DFT results

At the r2SCAN+rVV10 level, trigonal InSn2S6 (P-3m1, no. 164) (remark: the magnetic order is undecided) shows a maximum on-site magnetic moment of 0.37 Bohr magnetons, a J_s of 0.06 T, an abs(P(E_F)) of 98 % and a magnetic energy difference ΔE = E_other − E_FM (lowest-energy other order) of 0.0 meV per magnetic atom.

At the r2SCAN meta-GGA level, changchengite (BiIrS) shows a formation enthalpy of -0.3 eV per atom.

At the DFT (PBEsol) level, trigonal Zr8Ti4In4C6Bi3As (P-3m1, no. 164) shows a net magnetic moment μ of 0.0 μ_B/atom.

At the r2SCAN meta-GGA level, tetragonal HfIr5Ga2 (I4/mmm, no. 139) shows a net magnetic moment μ of 0.0 μ_B/atom.

According to an estimate of Ce³⁺'s light (r2SCAN+U ΔSCF and a learned potential's force constants), orthorhombic CaHfO3 (Pnma) has an estimated Ce³⁺ Stokes shift of 0.55 eV and an estimated bandwidth of each component of the Ce³⁺ emission doublet at room temperature of 297 meV.

At the DFT (PBEsol) level, hexagonal MgMo3N4 (P63mc, no. 186) shows a shear modulus of elasticity of 186 GPa and an elastic modulus of 460 GPa.

According to r2SCAN meta-GGA, a (10-14)-oriented surface of rhombohedral NaYS2 (R-3m, no. 166) has an ionization potential of 5.4 eV.

According to r2SCAN+rVV10, orthorhombic Ag3VS4 (Pmn21, no. 31) has a shear modulus of elasticity of 8 GPa and an elastic modulus of 24 GPa.

According to r2SCAN meta-GGA, rhombohedral Na3C2As (R-3m, no. 166) has a min. plasma freq. over all directions of 0.14 eV, a maximum plasma frequency over all directions of 1.98 eV, a plasma energy along the a direction of 1.98 eV, an ω_p,b of 1.98 eV, a c-axis plasma frequency of 0.14 eV and a v_F (rms) of 2.93 10⁵ m/s.

According to HSE06 hybrid DFT, rhombohedral GaAlGeSiSe2 (R-3m, no. 166) has a computed minimum direct band gap of 0.91 eV and a computed SOC-corrected band gap of 0.81 eV.

According to r2SCAN meta-GGA, a (102)-oriented surface of beta-ZrSb2 has an E_surf of 0.9 J m-2.

According to r2SCAN+rVV10, monoclinic Y2MgCd3As2Se4 (Pm, no. 6) has a K_0 of 58 GPa.